Computed values

compound, space group, functional, result
Hf-Ta-Ru compound Hf5TaRu4, "P4/mmm, No. 123", r²SCAN, plasma frequency ωp 4.01 eV; root-mean-square Fermi velocity 5.08 ×10⁵ m/s; ρλ 16.6 ×10⁻¹⁶ Ω m²; plasma frequency along the direction where it is lowest 2.61 eV; max. plasma freq. 4.55 eV; electrical resistivity times electron mean free path (ρ·λ) for transport along the best axis 12.8 ×10⁻¹⁶ Ω m²
RhP3, Im-3, r²SCAN, plasma frequency ωp 0.86 eV; root-mean-square Fermi velocity 2.79 ×10⁵ m/s; ρλ 266 ×10⁻¹⁶ Ω m²
Pd-Cu-Zn compound PdCuZn3, "Pnma, No. 62", r²SCAN, plasma frequency ωp 7.32 eV; root-mean-square Fermi velocity 10.0 ×10⁵ m/s; ρλ 9.63 ×10⁻¹⁶ Ω m²; plasma frequency along the direction where it is lowest 6.99 eV; max. plasma freq. 7.61 eV; electrical resistivity times electron mean free path (ρ·λ) for transport along the best axis 8.78 ×10⁻¹⁶ Ω m²
Ta-Co-Ni compound Ta4CoNi, "I422, No. 97", r²SCAN, plasma frequency ωp 3.52 eV; root-mean-square Fermi velocity 2.71 ×10⁵ m/s; ρλ 11.8 ×10⁻¹⁶ Ω m²; plasma frequency along the direction where it is lowest 3.44 eV; max. plasma freq. 3.66 eV; electrical resistivity times electron mean free path (ρ·λ) for transport along the best axis 10.9 ×10⁻¹⁶ Ω m²
barium lanthanum telluride (Ba3La4Te8), "C2/m, No. 12", r2SCAN+rVV10, plasma frequency ωp 2.56 eV; root-mean-square Fermi velocity 5.41 ×10⁵ m/s; ρλ 41.0 ×10⁻¹⁶ Ω m²; plasma frequency along the direction where it is lowest 2.36 eV; max. plasma freq. 2.73 eV; electrical resistivity times electron mean free path (ρ·λ) for transport along the best axis 36.1 ×10⁻¹⁶ Ω m²
zirconium niobium indium carbide (Zr2Nb4In3C3), "C2/c, No. 15", r²SCAN, plasma frequency ωp 2.83 eV; root-mean-square Fermi velocity 3.85 ×10⁵ m/s; ρλ 26.2 ×10⁻¹⁶ Ω m²; plasma frequency along the direction where it is lowest 1.93 eV; max. plasma freq. 3.21 eV; electrical resistivity times electron mean free path (ρ·λ) for transport along the best axis 21.2 ×10⁻¹⁶ Ω m²
Ca2NiTaO6, P21/m, r2SCAN+U, plasma frequency ωp 1.62 eV; root-mean-square Fermi velocity 2.59 ×10⁵ m/s; ρλ 51.2 ×10⁻¹⁶ Ω m²; plasma frequency along the direction where it is lowest 1.36 eV; max. plasma freq. 1.79 eV; electrical resistivity times electron mean free path (ρ·λ) for transport along the best axis 39.9 ×10⁻¹⁶ Ω m²
Sr3Si4, Immm, r²SCAN, plasma frequency ωp 3.13 eV; root-mean-square Fermi velocity 4.36 ×10⁵ m/s; ρλ 23.8 ×10⁻¹⁶ Ω m²; plasma frequency along the direction where it is lowest 2.11 eV; max. plasma freq. 4.47 eV; electrical resistivity times electron mean free path (ρ·λ) for transport along the best axis 13.0 ×10⁻¹⁶ Ω m²
Ta-V-Rh compound TaVRh, "Amm2, No. 38", r²SCAN, plasma frequency ωp 2.28 eV; root-mean-square Fermi velocity 1.78 ×10⁵ m/s; ρλ 18.8 ×10⁻¹⁶ Ω m²; plasma frequency along the direction where it is lowest 2.21 eV; max. plasma freq. 2.33 eV; electrical resistivity times electron mean free path (ρ·λ) for transport along the best axis 17.4 ×10⁻¹⁶ Ω m²
Y2Rh4Sn3, Cmce, r²SCAN, plasma frequency ωp 2.94 eV; root-mean-square Fermi velocity 3.32 ×10⁵ m/s; ρλ 20.1 ×10⁻¹⁶ Ω m²; plasma frequency along the direction where it is lowest 2.42 eV; max. plasma freq. 3.57 eV; electrical resistivity times electron mean free path (ρ·λ) for transport along the best axis 14.3 ×10⁻¹⁶ Ω m²
Ca-Y-Sc-Bi compound CaY2ScBi4, "P2/m, No. 10", r2SCAN+rVV10, plasma frequency ωp 2.95 eV; root-mean-square Fermi velocity 5.59 ×10⁵ m/s; ρλ 34.5 ×10⁻¹⁶ Ω m²; plasma frequency along the direction where it is lowest 2.73 eV; max. plasma freq. 3.10 eV; electrical resistivity times electron mean free path (ρ·λ) for transport along the best axis 31.4 ×10⁻¹⁶ Ω m²
Mn3Al9Ge, P63/mmc, r²SCAN, plasma frequency ωp 2.28 eV; root-mean-square Fermi velocity 2.39 ×10⁵ m/s; ρλ 25.0 ×10⁻¹⁶ Ω m²; plasma frequency along the direction where it is lowest 2.18 eV; max. plasma freq. 2.33 eV; electrical resistivity times electron mean free path (ρ·λ) for transport along the best axis 24.5 ×10⁻¹⁶ Ω m²